DFT results

| crystal | space group | system | method | remark | result |
|---|---|---|---|---|---|
| monoclinic HfO2 | P21/c | S on O's site next to interstitial F, charge 0, spin 1/2, on the O site with 3 Hf at a mean 2.08 Å, about C1 symmetry, nucleus: O with 3 Hf at 2.11 to 2.14 Å and 1 S at 2.24 Å, 2.24 Å from the atom with the most spin | r2SCAN on HSE06 geometries | this charge is never the stable one; in a test radical the isotropic part was over 25% off the all-electron value | a_iso(¹⁷O) -98.8 MHz; ¹⁷O dipolar hyperfine coupling T (A∥ = a_iso + 2T) -41.9 MHz |
| α-aluminum(III) oxide | - | (Ge_Al + Si_Al) complex, charge -1, spin 1/2, about C3 symmetry, nucleus: O with 4 Al at 1.87 to 1.99 Å, 2.81 Å from the atom with the most spin, mean of 3 alike | HSE | this charge is never the stable one | a_iso(¹⁷O) -55.1 MHz; ¹⁷O dipolar hyperfine coupling T (A∥ = a_iso + 2T) -5.77 MHz; ¹⁷O NQCC 2.45 MHz; quadrupole asymmetry parameter 0.40; net unpaired spin inside the atomic Voronoi polyhedron 0.052 electrons; PAW-sphere s spin population of the atom 0.006 electrons |